Calculated properties

Formula, Symmetry, Functional, Remark, Energy of mixing from ZnSe and CdSe in the P6222 structure [meV/atom]
ZnCd5Se6, C2, DFT (LDA), doubtful: it includes the strain energy of another functional's geometry, 5.895